First-principles data

PET-OMat-S (machine-learned potential) run on ScIn2N3 (Cmc21), (100) surface, 16.0 Å film finished: surface energy = 1.34 J/m²
DFT (r2SCAN) run on tantalum nitride (TaN), (10-10)-oriented slab, ca. 8 Å thick, outermost tantalum exchanged for zirconium finished: density of states within about 0.2 eV of the Fermi level = 0.376 states/eV per atom
DFT-PBE run on ScAlO3 (C2/m), (100) surface, 18.5 Å film finished: calculated band gap = 4.17 eV
DFT-PBEsol run on tantalum niobium carbide (TaNb2C3) (I4/mmm), (001) slab, 20.2 Å thick finished: work function = 3.75 eV
SevenNet-l3i5 (machine-learned potential) run on Co (110) surface (Fm-3m), 5.0 Å thick finished: surface energy = 2.57 J/m² [experiment: Co (Fm-3m): mean surface energy 2.282 J/m² (high temperature, near melting point)]
rVV10 run on Ti3Nb2CN4 (Cm) finished: density of states within about 0.4 eV of the Fermi level = 0.407 states/eV per atom
DFT-PBEsol run on TiPdGe (P31m), neutral Ge vacancy (next to 3 Pd and 6 Ti), 27-atom cell finished: density of states within about 0.4 eV of the Fermi level = 0.697 states/eV per atom
HSE03 run on Hg5S4Te (I-4m2), Bi substituting for Te, 1 in 5 finished: largest spin moment on one atom = 0.248 μB